Simulation summary

At the r2SCAN+rVV10 level, the reaction O-H* + BCl3 + NMe3 → O-BCl2* + NMe3·HCl (first ligand exchange) on (101) surface of α-cristobalite SiO₂ with 4.9 Q³ silanols per nm² (1.63 nm² supercell) (remark: not checked against measurements; other bonds change too) shows a reaction energy with reactants and products at infinite separation of -1.41 eV, a ΔE (separated reactants → adsorbed products, before desorption) of -2.66 eV and a desorption energy of the gaseous byproduct of 1.25 eV.
According to rev-vdW-DF2, the reaction SiN(C(CH3)(NCH(CH3)2))(CH(CH3)2)* → iPr-amd* + Si* on Co/Si-terminated CoSi2(110) (iPr-amd: N,N'-diisopropylacetamidinate) (remark: not checked against measurements) has a reaction energy at infinite separation of the adsorbed species of 0.33 eV.
According to optB88-vdW//rev-vdW-DF2, the reaction CHCHCHCHCH* → CHCHCHCH* + CH* on Al-terminated Ni2Al3(10-11) (remark: not checked against measurements) has a reaction energy at infinite separation of the adsorbed species of -0.66 eV.
According to r2SCAN+rVV10//rev-vdW-DF2, the transfer of one hydrogen atom from HCOOH* to the surface, leaving HCOO*, on Ir(211) initially covered with 1.6 EtCp groups/nm² (surface cell area 1.82 nm²) (remark: not checked against measurements) has a reaction energy at infinite separation of the adsorbed species of -1.38 eV.
At the rev-vdW-DF2 level, the reaction RhCl(CO)* → RhCl* + CO* on Rh(211) precovered with 15.0 O per nm² (1.07 nm² cell) (remark: this method puts whole depositions too far uphill; the surface itself rearranges; the layer rearranges into a higher form than its reference, and a lower one may exist; an adsorbed state may be short-lived; the search may have missed a lower arrangement of the layer) shows a reaction energy at infinite separation of the adsorbed species of 0.54 eV.
At the RPBE//r2SCAN+rVV10 level, the etch step (*Ge)GeH(OH)2 → *GeH + Ge(OH)2(g) (Ge(OH)2 leaving) on Ge(111), with one H on each top Ge atom (1.25 nm² cell) (remark: not checked against measurements) shows a reaction energy to the pre-desorption adsorbed state of 0.26 eV.
According to r2SCAN+rVV10, the reaction SbCl3(g) → SbCl2* + Cl* (dissociative adsorption; SbCl2 goes to the Si rest atom and Cl to the Si adatom) at an adatom and the nearest rest atom (bare Si and bare Si) on unpassivated Si(111)-2×2 surface with silicon adatoms (1.54 nm² surface cell) (remark: not checked against measurements; other bonds change too) has an E_rxn (product vs. separated reactants) of -1.98 eV.
According to RPBE//r2SCAN+rVV10, the reaction F* + SiMe3* → SiMe3F (ligand's removal by a reducing agent's fragment; following SiMe3F → SiMe3* + F*; the grafted Si is bonded to three Ru of the surface) on Ru(0001) clean surface (1.01 nm² surface cell) (remark: not checked against measurements) has a reaction energy including product desorption of -1.23 eV.
According to rev-vdW-DF2, the reaction cyclo[C(CH₃)(SiH₃)CHCHCHCH]* → cyclo[C(CH₃)(SiH₂)CHCHCHCH]* + H* on Si-terminated ZrSi₂(021) (axes c < a < b) (remark: not checked against measurements) has a reaction energy at infinite separation of the adsorbed species of -0.88 eV.
At the rev-vdW-DF2 level, I atom transfer from adsorbed AlF₂I to the Al-terminated NiAl(100) surface, leaving AlF₂* (remark: this method puts whole depositions too far uphill) shows a reaction energy at infinite separation of the adsorbed species of -0.10 eV.
According to RPBE//rev-vdW-DF2, the reaction Hf(NH2)F2* → HfF2* + NH2* on Hf/N-terminated HfN(100) (remark: this method puts whole depositions too far uphill) has a reaction energy at infinite separation of the adsorbed species of 0.80 eV.
According to r2SCAN+rVV10//rev-vdW-DF2, the reaction HCOOH* + F* → HCOO* + HF* on Mo(321) precovered with 10.8 F per nm² (surface cell area 1.11 nm²) (remark: not checked against measurements) has a reaction energy at infinite separation of the adsorbed species of 0.22 eV.
At the rev-vdW-DF2 level, hydrogen transfer from cyclo[C(CH₂)CHCCHCH]* to the Al-terminated D0_23-ZrAl₃(110) surface, giving cyclo[C(CH₂)CCCHCH]* + H* (remark: not checked against measurements) shows a reaction energy at infinite separation of the adsorbed species of -0.14 eV.
According to r2SCAN+rVV10//rev-vdW-DF2, Al(CH₃)₃* → Al(CH₃)₂* + CH₃* on Al-terminated RuAl(100) with 6.5 CH₃ nm⁻² preadsorbed (surface cell area 1.07 nm²) (remark: this method puts whole depositions too far uphill; the layer rearranges into a higher form than its reference, and a lower one may exist; an adsorbed state may be short-lived) has a reaction energy at infinite separation of the adsorbed species of 0.51 eV.
At the optB88-vdW//rev-vdW-DF2 level, CH₃NCHC(CH₂)OH(ads) → CH₃NCHC(CH₂)O(ads) + H(ads) on NiSi(010) (Ni/Si termination, b < a < c) (remark: not checked against measurements) shows a reaction energy at infinite separation of the adsorbed species of -0.91 eV.
According to HSE06-D3(BJ)//r2SCAN+rVV10, the reaction C2H5* → H* + C2H4(g) (β-hydride elimination; the group's β H atom goes to a surface P atom that is bonded to its site) at two bonded surface atoms (Ga-C2H5 and bare P) on otherwise clean GaP(110) surface (1.25 nm² surface cell) (remark: not checked against measurements) has a reaction energy including product desorption of 1.26 eV, a pre-desorption reaction energy (to adsorbed products) of 0.64 eV and a desorption energy E_des (gaseous product) of 0.62 eV.
At the PBE0-D3(BJ) on r2SCAN+rVV10 geometries level, the reaction Hf-O + H2S → Hf-SH + H-O of one molecule with one Hf-O bond in a-HfO₂ (for one 2.12 Å Hf–O bond chosen for its low-energy transition state, attacked Hf coordinated by 7 O, leaving O by 3 Hf, Hf–O–Hf angles 103° and 141° to that bond) (remark: the same calculation in r2SCAN+rVV10 missed its lab check on reaction energies; a learned potential made the glass; other bonds change too; the search is unsure in glasses with a metal; the attacked bond doesn't fully break) shows an energy of the product minus that of the free molecule plus the empty glass of 0.34 eV.
According to RPBE//rev-vdW-DF2, Si₃H₈* → SiH₃SiHSiH₃* + H* on the Ni-terminated (100) surface of δ-Ni₂Si (b < a < c setting) with 2.9 PF₃/nm² preadsorbed (surface cell area 1.05 nm²) (remark: not checked against measurements; the layer rearranges into a higher form than its reference, and a lower one may exist; an adsorbate has partly split; it may split as it lands) has a reaction energy at infinite separation of the adsorbed species of -0.30 eV.
At the r2SCAN+rVV10//rev-vdW-DF2 level, the reaction Si2H6* → SiH3SiH2* + H* on Si-terminated HfSi(210) (axes b < c < a) (remark: not checked against measurements; an adsorbate has partly split) shows a reaction energy at infinite separation of the adsorbed species of -0.27 eV.
According to rev-vdW-DF2, the reaction Ta(CH3O)4(NH2)* → Ta(CH3O)3(NH2)* + CH3O* on N-terminated ε-TaN(10-11) (remark: this method puts whole depositions too far uphill; a bond is so stretched that an adsorbate may be little more than its pieces) has a reaction energy at infinite separation of the adsorbed species of -1.29 eV.
At the PBE0-D3(BJ) on r2SCAN+rVV10 geometries level, the reaction Hf-N + HCl → Hf-Cl + H-N of one molecule with one Hf-N bond in a-Hf₂Si₂O₅N₂ (one site chosen for a low TS energy: bond length 2.12 Å, Hf under attack bound to 3 O and 2 N, departing N bound to 1 Si and 2 Hf at 99° and 135° from the bond) (remark: the same calculation in r2SCAN+rVV10 missed its lab check on reaction energies; a learned potential made the glass; the search is unsure in glasses with a metal; the attacked bond doesn't fully break) shows an energy of the product minus that of the free molecule plus the empty glass of -0.03 eV.
According to optB88-vdW//rev-vdW-DF2, the surface reaction SiCl₃F_ads → SiCl₂F_ads + Cl_ads on Ti₅Si₃(0001), Si/Ti termination (remark: not checked against measurements; the program warned about an electronic state) has a reaction energy at infinite separation of the adsorbed species of -1.97 eV.
According to rev-vdW-DF2, the CHCC* → CCC* + H* step on the (001) face of Al/Cu-terminated η2-CuAl, indexed with b < c < a (remark: not checked against measurements) has a reaction energy at infinite separation of the adsorbed species of 1.41 eV.
At the HSE06-D3(BJ)//r2SCAN+rVV10 level, the etch step (*Si)GeCl3 + Cl(g) → *Si• + GeCl4(g) (Cl• breaking the last Ge-Si back bond, from the Ge side; once the site has reacted with 2 Cl2) on Si0.5Ge0.5(100)-(2×1), with one Cl on each dimer atom (at a site where one Ge atom starts bonded to Cl at 2.17, Cl at 2.17, Cl at 2.17, Si at 2.52 Å, 1.22 nm² cell) (remark: not checked against measurements; includes the strain of a crowded layer; its electronic state is in doubt; one random arrangement of the alloy; without the halogen atom's spin-orbit coupling) shows a reaction energy before product desorption, relative to the separated reactants of -3.56 eV.
At the r2SCAN+rVV10//rev-vdW-DF2 level, the reaction Mo(PF3)6* → Mo(PF3)5* + PF3* on Mo/Si-terminated tetragonal MoSi2(110) (remark: this method puts whole depositions too far uphill) shows a reaction energy at infinite separation of the adsorbed species of -1.57 eV.